First-principles data

Compound; Symmetry; Case; Functional; Result
ScF3; Pm-3m; Pb substituting for Sc, 1 in 8; optB86b-vdW; "M_tot per cell 0.925 μ_B; maximum site-projected spin moment 0.323 μ_B"
ordered Hf0.6Zr0.4S0.2Se1.8; #8; 2D slab, number of layers: 1; rVV10; valence band maximum below the vacuum level 5.74 eV